First-principles data

According to r2SCAN+D3(BJ), a two-dimensional structure of Ge2P2Te (180°-twisted bilayer, P-on-P stacking) has an electronic density of states near the Fermi level (within about 0.2 eV) of 0.228 states/eV per atom.
At the r2SCAN+D3(BJ) level, a two-dimensional structure of SnSTe (bilayer, 0° twist, Te atop Sn) shows an electronic density of states near the Fermi level (within about 0.2 eV) of 0.274 states/eV per atom and an interlayer binding energy of the bilayer of 0.296 J m-2.
At the PBE+D3(BJ) level, a two-dimensional structure of tantalum disulfide shows an electronic density of states near the Fermi level (within about 0.2 eV) of 0.742 states/eV per atom.
According to DFT (r2SCAN), a two-dimensional structure of niobium diselenide (bilayer, one layer rotated by 180°, Se directly above Nb) has an electronic density of states near the Fermi level (within about 0.2 eV) of 0.867 states/eV per atom.
According to PBE+D3(BJ), a sheet of VS2 (two layers, turned 180°, S over a hollow) has an electronic density of states near the Fermi level (within about 0.2 eV) of 0.411 states/eV per atom, a spin polarisation near the Fermi level of -25.19 %, a largest atomic spin magnetic moment of 0.788 μB and an interlayer binding energy of the bilayer of 0.579 J m-2.
According to DFT (LDA), a two-dimensional structure of TiSSe (bilayer, one layer rotated by 180°, S directly above Ti) has an electronic density of states near the Fermi level (within about 0.2 eV) of 0.276 states/eV per atom.
According to PBE+D3(BJ), a two-dimensional structure of Al2GeI2 (two monolayers in the same orientation, iodine above iodine) has an electronic density of states near the Fermi level (within about 0.2 eV) of 0.211 states/eV per atom and an interlayer binding energy of the bilayer of 0.193 J m-2.
At the PBE+D3(BJ) level, a two-dimensional structure of zirconium ditelluride (180°-twisted bilayer, Te-on-Te stacking) shows an electronic density of states near the Fermi level (within about 0.2 eV) of 0.306 states/eV per atom and an interlayer binding energy of the bilayer of 0.316 J m-2.
According to PBE+D3(BJ), a sheet of NbNBr (two layers, parallel, Br over N) has an electronic density of states near the Fermi level (within about 0.2 eV) of 1.237 states/eV per atom and an interlayer binding energy of the bilayer of 0.403 J m-2.
At the optB86b-vdW level, a sheet of HfSTe (two layers, parallel, S over S) shows an electronic density of states near the Fermi level (within about 0.2 eV) of 0.223 states/eV per atom.
At the DFT (LDA) level, a two-dimensional structure of cobalt ditelluride shows an electronic density of states near the Fermi level (within about 0.2 eV) of 0.565 states/eV per atom.
According to DFT (LDA), a sheet of NbS2 (two layers, parallel, S over a hollow) has an electronic density of states near the Fermi level (within about 0.2 eV) of 0.845 states/eV per atom and an interlayer binding energy of the bilayer of 0.370 J m-2.
At the PBE+D3(BJ) level, a two-dimensional structure of NbSeTe (bilayer, one layer rotated by 180°, Se at the hollow site) shows an electronic density of states near the Fermi level (within about 0.2 eV) of 0.970 states/eV per atom and an interlayer binding energy of the bilayer of 0.659 J m-2.
According to PW91, a two-dimensional structure of vanadium ditelluride (180°-twisted bilayer, Te-on-Te stacking) has an electronic density of states near the Fermi level (within about 0.2 eV) of 0.582 states/eV per atom, a spin polarisation near the Fermi level of 0.32 % and a largest atomic spin magnetic moment of 1.120 μB.
At the PBE+D3(BJ) level, a two-dimensional structure of ordered Zr0.5Ti0.5Br (bilayer, parallel stacking, Br above a hollow site) shows an electronic density of states near the Fermi level (within about 0.2 eV) of 0.602 states/eV per atom and an interlayer binding energy of the bilayer of 0.358 J m-2.
At the PBE+D3(BJ) level, a two-dimensional structure of indium(III) telluride shows an electronic density of states near the Fermi level (within about 0.2 eV) of 0.387 states/eV per atom.